According to r2SCAN+rVV10, the etch step (*Si)SiF3 + HF(g) + HF(g) → *SiH + HF(g) + SiF4(g) (HF breaking the last Si-Si back bond, with a second HF as the proton's relay; once the site has reacted with 2 HF) on Si(111) with one H bonded to every outermost Si atom (1.15 nm² cell) has a length of the new Si-H bond in the product of 1.47 Å.